Within PBE+D3(BJ), the trigonal tellurium (0001) surface in P3121 (13.9 Å film) is found to have an E_surf of 0.8 J m⁻². the NbZrHfN3 (100) surface in P21/m (11.2 Å film) was studied in PBE, where its E_surf equals 2.4 J m⁻². the GST124 (10-11) surface in R-3m (7.3 Å film) was studied in PET-OMAD-S (machine-learned potential), where its E_surf equals 0.3 J m⁻². Within PBEsol, the HfAg2BaO4 (010) surface in C2/m (6.8 Å film) is found to have an E_surf of 0.4 J m⁻². Within LDA, the cotunnite-type calcium hydride (010) surface (5.3 Å film) (remark: doubtful: it includes the strain energy of another functional's geometry) is found to have an E_surf of 0.9 J m⁻². In the lab, Fe (bcc, Im-3m) shows a mean surface energy of 2.1 J/m². Within PET-OMat-S (machine-learned potential), the (001) surface of Fe in Fm-3m (10.3 Å film) is found to have an E_surf of 2.6 J m⁻². Within SevenNet-l3i5 (machine-learned potential), the CeTh2O6 (001) surface in Immm (11.7 Å film) is found to have an E_surf of 1.1 J m⁻². the tungsten mononitride (10-10) surface in P63mc (7.5 Å film) was studied in SevenNet-0 (machine-learned potential), where its E_surf equals 1.2 J m⁻².